formula; system; method; remark; in-plane IR intensity per cell (x + y) [km/mol]
α-cristobalite SiO2(101) with 4.9 single silanols per nm²; band of the symmetric Al-C stretch of CH3 bonded to Al (one mode per cell) at the reacting site after the step O-SiMe3* + AlMe3 → O-AlMe2* + SiMe4 (earlier: SiMe3(NMe2) binds at O-H and loses NMe2 as HNMe2), 1.6 nm² cell; DFT-PBEsol; "not checked against measurements; the product may have lower forms; less sure, as it couples to atoms that were held; rough, from few k-points"; 6.7